DFT results

[r2SCAN+rVV10, quasi-harmonic to first order] HfTi₂S₆ (space group P-31m): mean linear thermal expansion at 300 K by r2SCAN = 17.0 10⁻⁶/K, mean Grüneisen parameter at 300 K by r2SCAN = 0.85, thermal pressure coefficient at 300 K by r2SCAN = 1.54 MPa/K, thermal expansion along a at 300 K by r2SCAN = 13.5 10⁻⁶/K, thermal expansion along b at 300 K by r2SCAN = 13.5 10⁻⁶/K, thermal expansion along c at 300 K by r2SCAN = 23.9 10⁻⁶/K